Simulation summary

SnCuYS₃ in P2₁/m, monoclinic, (001) in-plane biaxial strain of +1.5% by DD-RSH-CAM+SOC => theoretical smallest direct gap 2.402 eV
Ag₁₄CoAl in Cmmm, orthorhombic by HSE06 => theoretical band gap 0.00 eV
Cu₅Pt in P4/mmm, tetragonal by BLYP => theoretical band gap 0.00 eV
Al₃GaP₂Sb₂ in Amm2, orthorhombic by DD-RSH-CAM => theoretical band gap 1.13 eV
FeSi-type CrSi, uniaxially strained by -4.5% along [110] by r2SCAN => theoretical band gap 0.00 eV [experiment: unstrained CrSi (P213): band gap 0 eV (metallic, no gap)]
PbGeBr₄ in C2/m, monoclinic by LDA => average electron effective mass 0.32 m₀
AuRb₄I₂Cl in Imma, orthorhombic by r2SCAN (remark: doubtful) => average electron effective mass 0.74 m₀
Ti3Si4C7 in R3m, at 4.5 GPa by r2SCAN => cell volume per atom 11.3 Å³/atom
In₂S in C2/m, monoclinic by r2SCAN (remark: doubtful) => average DOS within approximately ±0.2 eV of the Fermi level 0.207 states/eV per atom
C₆H₅I₂N in P2₁2₁2₁, orthorhombic, (010) in-plane biaxial strain of +1% by r²SCAN+D3(BJ) => longest H–neighbour distance in the first coordination sphere 1.084 Å
V₂Cu₂Se₃S₃ in Pm, monoclinic, uniaxially strained by -1.5% along [001] by PBEsol+DMFT => maximum long-time d-shell magnetic moment in the paramagnetic phase 0.365 μ_B, max. instantaneous d moment 1.857 μ_B, quasi-particle mass in units of the bare band mass 1.232
face-centered cubic Ar by r²SCAN+D3(BJ) => cell volume per atom 37.1 Å³/atom
Au₄B in R3̄m, rhombohedral by PET-OMAD-S (machine-learned potential) => cell volume per atom 15.7 Å³/atom
Al₄CuGdGe₂ in R3̄m, rhombohedral by PBEsol => net spin moment 0.88 μB per atom
In₂CuAg₂Ni in P3m1, trigonal by MACE-MPA-0 (machine-learned potential) => elastic tensor component C44 16.72 GPa, Poisson's ratio (Voigt–Reuss–Hill average) 0.419, longitudinal sound velocity v_l (polycrystalline) 3.557 km/s, S-wave velocity of the polycrystalline material 1.325 km/s, Debye temperature (elastic) 174.3 K
BiAgCuO₃ in Pc, monoclinic by r2SCAN => cell volume per atom 14.1 Å³/atom
HgCd₂S₃ in I4/mmm, tetragonal by HSE06 => theoretical band gap 0.00 eV
NaCs₂P in P6₃/mmc, hexagonal by LDA (remark: doubtful: it relaxed to a cell whose proportions differ from the given one's by over 8%) => hole effective mass (harmonic mean over directions) 2.123 m₀, VRH shear modulus G 9.37 GPa, E_VRH 23.70 GPa, elastic tensor component C11 34.64 GPa, elastic tensor component C12 14.18 GPa
CrV₄S₄ in I4/m, tetragonal by PET-OMat-S (machine-learned potential) => bulk elastic modulus 117 GPa
ZrSc₄S in C2/c, monoclinic by PET-MAD-S 1.6 (machine-learned potential) => cell volume per atom 23.2 Å³/atom
MoW₄Nb₂Ta in R3̄m, rhombohedral by HSE12s => cell volume per atom 16.3 Å³/atom
V₂CrCN₂ in Fmmm, orthorhombic by PBEsol => formation enthalpy -0.75 eV per atom
Al₃Ir₈CoTi₄ in P4/mmm, tetragonal, external pressure of 8 GPa by r²SCAN+rVV10 => net spin moment 0.18 μB per atom
Pt₄VSi₅ in P3m1, trigonal by HSE06 => average DOS within approximately ±0.2 eV of the Fermi level 0.245 states/eV per atom